formula	space group	theory	remark	result
MgZn8As2Se4S2	Imm2	r2SCAN+rVV10	-	volume per atom 21 Å3/atom
Tl3PmCl6	P21/c	HSE	4f levels left out	calculated direct band gap 4.78 eV; calculated SOC-corrected band gap 4.49 eV